First-principles data

Crystal & Space group & Case & Theory & Remark & Result & measured \\
\hline
Co1 Ni2 & I4/mmm, no. 139 & -0.5% biaxial strain in the (001) plane & r2SCAN & without LO-TO splitting & maximum zone-center phonon frequency (no LO-TO splitting) 289 cm⁻¹ & - \\
Ti2NbSb & P4/mmm & - & optB88-vdW & - & ΔE_f -0.28 eV per atom & - \\
indium(I) chloride & Cmcm, no. 63 & +0.75% biaxial strain in the (001) plane & r2SCAN & - & unit-cell edge length a 4.329 Å; b-axis lattice constant 12.46 Å; unit cell dimension c 4.409 Å; crystal density 4.198 g/cm3; average nearest-neighbour interatomic distance 2.819 Å; distance from chlorine to the closest atom in its first coordination shell 2.819 Å & unstrained InCl (Cmcm): density 4.18 g/cm³ (red form) \\
Ag2 In2 Sb1 Sn1 & P4mm, no. 99 & - & PBEsol & - & electronic density of states near the Fermi level (within about 0.2 eV) 0.358 states/eV per atom; second-order elastic constant C11 69.65 GPa; second-order elastic constant C12 43.79 GPa; second-order elastic constant C13 54.96 GPa; second-order elastic constant C33 58.35 GPa; second-order elastic constant C44 -2.01 GPa & - \\
Cd2 Hg1 Mg2 S5 & R3m, no. 160 & - & MACE-MPA-0 (machine-learned potential) & - & second-order elastic constant C44 12.88 GPa; Poisson's ratio (Hill) 0.365; polycrystalline longitudinal elastic wave velocity v_l 4.139 km/s; polycrystalline transverse sound velocity 1.911 km/s; Debye temperature (elastic) 218.6 K & - \\
Na1 Rh1 Sn1 Zr1 & F-43m, no. 216 & - & SG4 & - & mean atomic volume 17.7 A^3/atom & - \\
Ga1 In1 N1 Sb1 & Pmn2_1, no. 31 & - & HSE06 & - & ΔE_f 0.09 eV per atom & - \\
Al1 As4 B2 Ga1 & Cm, no. 8 & on the lattice of GaAlB2P4 & PBEsol & without LO-TO splitting & maximum zone-center phonon frequency (no LO-TO splitting) 745 cm⁻¹ & - \\
Ca1 O2 Sr1 & I4_1/amd, no. 141 & - & WC & - & calculated E_gap 3.36 eV & - \\
Cu1 F6 Ge1 & P-1, no. 2 & -1.5% biaxial strain in the (001) plane & HSE06 & without LO-TO splitting & maximum zone-center phonon frequency (no LO-TO splitting) 673 cm⁻¹ & - \\
Cd1 Cu4 O6 Sr1 & Pmm2, no. 25 & - & PBEsol & without LO-TO splitting & maximum zone-center phonon frequency (no LO-TO splitting) 611 cm⁻¹ & - \\
Ag1 Pd1 Sn1 & Amm2, no. 38 & - & HSE06 & - & electronic density of states near the Fermi level (within about 0.4 eV) 0.271 states/eV per atom & - \\
Ru2 W1 Zn1 & Fm-3m, no. 225 & - & vdW-DF3-opt1 & - & mean atomic volume 14.0 A^3/atom & - \\
Cl1 Cs1 O6 Pd1 & P312, no. 149 & - & MACE-MPA-0+D3(BJ) (machine-learned potential) & - & lowest zone-center optical phonon frequency (negative if imaginary) 17.48 cm⁻¹ & - \\
Al2 As6 B1 Ga3 & P3m1, no. 156 & +1.6% biaxial strain in the (0001) plane & LDA & - & E_strain 5.584 meV atom⁻¹; mean in-plane stress σ_∥ (positive = tensile) 2.624 GPa & - \\
Ge2S3 & R-3 & - & LDA & doubtful: it relaxed to a cell whose proportions differ from the given one's by over 8%; without LO-TO splitting & maximum zone-center phonon frequency (no LO-TO splitting) 293 cm⁻¹ & - \\
In2GaAlP4 & I-4 & - & PBEsol & - & mean atomic volume 22.6 A^3/atom & - \\
C1 Ge8 Si1 & Imm2, no. 44 & -2.4% biaxial strain in the (001) plane & r2SCAN & - & electronic density of states near the Fermi level (within about 0.2 eV) 0.052 states/eV per atom; E_strain 12.54 meV atom⁻¹; mean in-plane stress σ_∥ (positive = tensile) -4.297 GPa & - \\
Hg1 Mg2 Se6 Zn3 & P3m1, no. 156 & - & PBEsol & - & incompressibility 55 GPa & - \\
O9 Si4 Sr1 & C2, no. 5 & - & PBEsol & - & Debye temperature (elastic) 677.6 K & - \\
Ba1 Ga5 & P6/mmm, no. 191 & - & r2SCAN & - & ρλ along the c-axis 31.65 10⁻¹⁶ Ω m² & - \\
Hf3 Sn2 Ti1 Zr2 & Fmmm, no. 69 & - & PBEsol & - & calculated E_gap 0.00 eV & - \\
Al2 As1 Ga3 Sb4 & R3m, no. 160 & -0.8% uniaxial strain along [0001] & r2SCAN & - & lowest zone-center optical phonon frequency (negative if imaginary) 35.55 cm⁻¹ & - \\
Lu1 Mg2 Nb1 O6 & R3, no. 146 & - & MVS & doubtful & directionally averaged hole effective mass (harmonic mean) 2.014 mₑ & - \\